Compound; Space group; System; Functional; Remark; Result
α-cristobalite SiO2(101) with single silanols (one OH per surface Si) at 4.9 per nm²; -; "reaction O-Sn(NMe2)3* → O-Sn(NMe2)(NMeCH2)* + HNMe2 (hydrogen transfer between ligands; following O-H* + Sn(NMe2)4 → O-Sn(NMe2)3* + HNMe2; the grafted Sn is bonded to one O of the surface), periodic surface cell, 1.63 nm²"; transition-state theory on ωB97M-V//r2SCAN+rVV10; "not checked against measurements; a lower path may exist"; "log₁₀ of the first-order rate constant for barrier crossing at 100 °C, in s⁻¹ -14.9; log₁₀ of the first-order rate constant for barrier crossing at 200 °C, in s⁻¹ -9.1; log₁₀ of the first-order rate constant for barrier crossing at 300 °C, in s⁻¹ -5.4; log₁₀ of the first-order rate constant for barrier crossing at 400 °C, in s⁻¹ -2.7"
4H-SiC; P6_3mc; Fe(i), 4H polytype, charge state +1, S = 3/2, approximately C_3v symmetry; HSE06; -; "integrated spin density summed over all C sites 0.26 electrons; integrated spin density summed over all Fe sites 2.60 electrons; integrated spin density summed over all Si sites 0.14 electrons"
amorphous InGaZnO4 (cooled at 3 K/ps); -; O atom (neighbours Ga at 1.87 Å (which has 4 O), Zn at 1.99 Å (4 O), In at 2.04 Å (5 O)), defect-free, quenched sample 2; r2SCAN ΔSCF; "not checked against measurements; a learned potential made the glass"; O 1s XPS binding energy shift vs. the mean over O atoms in the defect-free film 0.19 eV
gas-phase dissociative electron attachment e⁻ + BCl(NEt2) → BCl⁻ + NEt2; -; -; PBE0-D3(BJ)//ωB97X-D3(BJ); not checked against measurements; minimum energy thermochemically required for the reaction at 0 K 3.73 eV
a-HfO2 with a surface OH coverage of 6.7 per nm²; -; "reaction HexSH → C6H13S* + H* (by S-H scission; HexSH = hexanethiol), at a gas pressure of 10 Pa, in a 1.19 nm² simulation cell"; transition-state theory on rev-vdW-DF2//r2SCAN+rVV10; "this method missed its lab check on sticking probabilities; one patch of a glass that a learned potential made; other bonds change too; the product can fall back, so it assumes a further step that takes 1 s; with estimated vibrations"; "base-10 logarithm of the per-site net rate in s⁻¹ at 150 °C, assuming no competing reactions -6.0; base-10 logarithm of the per-site net rate in s⁻¹ at 250 °C, assuming no competing reactions -7.7; base-10 logarithm of the per-site net rate in s⁻¹ at 350 °C, assuming no competing reactions -8.8; base-10 logarithm of the per-site net rate in s⁻¹ at 450 °C, assuming no competing reactions -9.6"
bare bixbyite-type Y2O3(111); -; reaction Y* + 3 HCl(g) + TMEDA(g) → Y vacancy holding 3 H + YCl3(TMEDA)(g) (TMEDA = tetramethylethylenediamine) at a top Y atom (originally bonded to 5 O), 1.94 nm^2 surface supercell; HSE06-D3(BJ)//r2SCAN+rVV10; not checked against measurements; overall reaction energy per atom removed -2.62 eV
HfSb; P2_13; at the r2SCAN equilibrium geometry; LAK; -; ρ₀λ product (constant mean free path approximation) 18.0 ×10⁻¹⁶ Ω m²
Mo2SbS2; P2_1/m; geometry optimized at the r²SCAN level, axis convention b < a < c; r2SCAN + spin-orbit coupling + Boltzmann transport with a constant mean free path; not checked against measurements; "Δρ⊥/ρ0 (orbital, averaged over three axes, Bλ = 100 T·nm) 0.69 %; Δρ⊥/ρ0 (orbital, averaged over three axes, Bλ = 1000 T·nm) 31 %; orbital magnetoresistance with field parallel to current (average of three axes, B times mean free path = 100 T nm) 0.38 %; orbital magnetoresistance with field parallel to current (average of three axes, B times mean free path = 1000 T nm) 15 %"
alpha-SnO; P4/nmm; interstitial H, charge +1, atom: Sn with 3 O at 2.12 to 2.19 Å, 4.1 Å from the defect; r²SCAN; -; "Sn Bader charge q (ground state) 1.27 e; Δq_Bader(Sn) relative to the pristine bulk -0.05 e"
Co(CO)(NO)* → Co(CO)* + NO* on Co/Si-terminated CoSi(100); -; -; r2SCAN+rVV10//rev-vdW-DF2; "the same calculation in rev-vdW-DF2 missed its lab check; an earlier saddle may be higher; the slab's lower magnetic state isn't used"; Ea from the adsorbed reactant 0.80 eV
decomposition of surface-bound CO to surface-bound carbon and oxygen atoms on aluminum/nickel-terminated NiAl(110); -; -; rev-vdW-DF2; -; "C–O distance in the transition state, breaking bond 1.81 Å; magnitude of the imaginary frequency at the transition state in the rigid-slab approximation 441 cm⁻¹; total net Bader charge of the adsorbed species in the TS geometry -2.38 e; ΔE_ZPE‡ for the forward reaction -0.06 eV"
aqueous [Ti(C3H3O4)2(OH)2(H2O)]; -; "distorted octahedral, singlet, ligand bound by 3 carboxyl O, protonated at carboxyl O ×2; ligand, in any protonation state: malonate"; ωB97M-V/SMD//B3LYP-D4 with no outer waters; -; "IAO charge on Ti 1.49 e; mean intrinsic atomic orbital charge per malonate ligand -0.50 e; average IAO charge per hydroxide ligand -0.32 e; IAO charge on the water ligand 0.16 e; maximum hydrogen IAO charge 0.444 e"
dissociative ionization of gaseous AlHF into AlH + F⁺ + 2 e⁻ by electron impact; -; -; ωB97M-V//ωB97X-D3(BJ); not checked against measurements; minimum energy thermochemically required for the reaction at 0 K 22.55 eV
reaction [Au(H2O)2]⁺ + C3H3N2⁻ ⇌ [Au(C3H4N2)(OH)] + H2O in water; -; ligand, in any protonation state: pyrazole; r2SCAN-D4/SMD//B3LYP-D4 with no outer waters; "the same calculation in ωB97M-V/SMD missed its lab check; the method's mean absolute error on like measurements is 8.8 log units"; log₁₀ K_bind (25 °C) 30.4
RuCl4/RuAl(100) (Al-terminated); -; -; detailed balance with unit sticking on optB88-vdW//rev-vdW-DF2; the same calculation in rev-vdW-DF2 missed its lab check on binding energies; "log10(kd/s⁻¹) for desorption at 200 °C -55.0; log10(kd/s⁻¹) for desorption at 300 °C -42.3; log10(kd/s⁻¹) for desorption at 400 °C -33.4"
c-Si; -; diffusion of interstitial K, path: the lowest for long-range travel, charge +1; HSE06; the same calculation in r2SCAN missed its lab check; "ΔP_min, lowest principal value of the transition-state elastic dipole tensor less the orientational average of the ground-state one (P > 0 for expansion) -12.7 eV; middle principal value of the elastic dipole difference between the transition state and the orientational average of the ground state, positive for expansion 8.0 eV; max. principal value of the migration dipole tensor, transition state minus orientational average of the ground state (> 0 for expansion) 8.0 eV"
a-In-Ga-O (cation ratio In:Ga = 1:2); -; "Ga atom (with a share of the trapped electrons; neighbours O at 1.87, 1.88 and 1.92 Å; nearest metal In at 2.54 Å; 1.44 Å from the defect) at an O vacancy (charge 0; the missing O was bonded to 1 In and 2 Ga; nearest metals Ga at 1.4 Å, Ga at 2.0 Å, In at 2.1 Å, Ga at 3.4 Å and Ga at 3.4 Å)"; r²SCAN; "not checked against measurements; a learned potential made the glass; with the core hole its sign may differ"; "initial-state Ga 1s core-level binding energy shift relative to the Ga average in the defect-free film 0.47 eV; Ga 1s binding energy shift in the initial-state approximation, relative to the same atom without the defect 0.43 eV"
the reaction MoF* → Mo* + F* on Mo(110); -; -; r2SCAN+rVV10//rev-vdW-DF2; the same calculation in rev-vdW-DF2 missed its lab check; Ea from the adsorbed reactant 0.62 eV
Ir; Fm-3m; Ag on Ir's site at the top of the slip by 1/6[11-2] on (111); PBEsol on r2SCAN geometries; not checked against measurements; E_seg at the site nearest the fault plane, negative for binding -0.307 eV
gaseous AlF(OH)2; -; -; PBE0-D3(BJ); -; "dipole moment μ 1.88 D; HOMO eigenvalue -9.44 eV; computed HOMO–LUMO gap 8.30 eV; zero-point energy (ZPE) 79.4 kJ mol⁻¹; S⦵(298 K) 306 J/(mol K); harmonic frequency of the strongest IR band 331 cm⁻¹"
monoclinic ZrO2; P21/c; interstitial W; HSE06; "a lower state may be missing; a charge may not be stable; this method missed its lab check on levels"; "0–0 transition energy for electron capture starting from charge state +4 2.90 eV; dFC (electron capture, initial charge state +4) 1.33 eV; average phonon energy for electron capture in charge state +4 64 meV; classical NMP barrier (e⁻ capture, initial charge state +4) 0.46 eV; luminescence band maximum for radiative capture of an electron by the defect with charge +4 1.57 eV; full width at half maximum of the emission band at 300 K for electron capture at charge +4 0.75 eV"
gaseous Ge2H4; -; name: digermene; ωB97M-V//ωB97X-D3(BJ); -; "Ge 4p character of the vertically ionized orbital 87 %; Ge 4s character of the vertically ionized orbital 6 %; ionized-orbital character not attributable to occupied free-atom shells (vertical ionization) 4 %; RMS radius of the vertically ionized orbital 1.9 Å"
isolated neutral Si–Hg diatomic system; -; lowest electronic state found, head-on collision, vs. center-of-mass energy; scalar-relativistic LDA; not checked against measurements; "internuclear separation at closest approach for E = 1000 eV 0.581 Å; internuclear separation at closest approach for E = 3000 eV 0.4061 Å"
fragmentation of an isolated CHF2CF2CHF2 molecule into CHF2CF2⁻ and CHF2 upon electron attachment; -; parent molecule: 1,1,2,2,3,3-hexafluoropropane; PBE0-D3(BJ)//ωB97X-D3(BJ); not checked against measurements; minimum energy thermochemically required for the reaction at 0 K 2.34 eV
zinc-blende SiGe; F-43m; Ga on Si's site next to interstitial H, an ordered alloy, in its lowest form at each charge; r²SCAN; "the pair may not be bound; not checked against measurements"; "V_rel (q = -2, EF = VBM) 5.6 Å³; relaxation volume for q = -2, EF at the CBM 11.2 Å³; minimum dE_f/dε over defect orientations for biaxial tensile strain in the (001) plane, q = -2, EF at the VBM -42 meV/%; largest (most positive) strain derivative of the formation energy among defect orientations, (001) biaxial tension, charge state -2, Fermi level at the valence band maximum -36 meV/%; lowest slope of formation energy vs. tensile strain among defect orientations, uniaxial stress along [110], charge -2, Fermi level at the valence band maximum -25 meV/%; formation energy change per unit tensile strain under [110] uniaxial stress, highest value over orientations, q = -2, EF at the valence band maximum -10 meV/%"
gaseous RhF(OH)⁺; -; triplet, cation of: fluoro(hydroxo)rhodium; PBE0-D3(BJ)//ωB97X-D3(BJ); the singlet is spin-contaminated, so the true gap is probably about twice this; E(singlet) − E(triplet) 0.26 eV
4-atom W cluster on hydroxylated α-Al2O3(0001), with 15.3 bridging OH per nm²; -; before reaction with the surface; HSE06+D3(BJ)//r2SCAN+rVV10; "the same calculation in r2SCAN+rVV10 missed its lab check; may include a change of the surface itself; rests on an intact structure that is metastable against reacting with the surface; the flat form isn't level"; energy of the heaped or upright form less the flat-lying form -0.86 eV
substitutional Sb on the Sn site in a freestanding puckered SnS monolayer; -; -; HSE06; "the defect holds the carrier little better than the perfect sheet does; an unsure charge correction; such values missed their lab check"; "(1−/2−) charge transition level above the VBM 2.68 eV; (1−/2−) charge transition level below the CBM -0.45 eV; position of the -1/-2 defect transition level relative to E_vac -2.53 eV"
interstitial O in amorphous In-Ga oxide (In:Ga = 1:5); -; charge 0, as a peroxide ion, with O bonded to Ga at 1.91 Å, Ga at 2.07 Å, and O bonded to Ga at 1.98 Å, Ga at 2.29 Å; r²SCAN; a learned potential made the glass; "bond distance R_O–O 1.472 Å; highest harmonic wavenumber of the defect with the host atoms frozen 872 cm⁻¹; Bader charge averaged over those O atoms -0.71 e"
electron-impact ion-pair formation from gas-phase BClI giving BI⁺ and Cl⁻; -; -; B2GP-PLYP-D3(BJ)//ωB97X-D3(BJ); not checked against measurements; minimum energy thermochemically required for the reaction at 0 K 9.32 eV
substitutional Ni on one Si site 5.1 Å below the Si-terminated PtSi(011) surface; -; indexed with b < a < c; r2SCAN+rVV10 on rescaled rev-vdW-DF2 geometries; the same calculation in rev-vdW-DF2 missed its lab check on pure metals; substitution energy relative to bulk Si and ferromagnetic bulk Ni 1.01 eV
a-Ta2O5 with a surface OH coverage of 4.7 per nm²; -; bis(cyclopentadienyl)dimethylhafnium adsorbed, simulation cell cross-section 1.27 nm²; ωB97M-V//r2SCAN+rVV10; "not checked against measurements; one patch of a glass that a learned potential made; the slab has a lower form"; molecular adsorption energy, E(surface + molecule) − E(surface) − E(molecule) -1.47 eV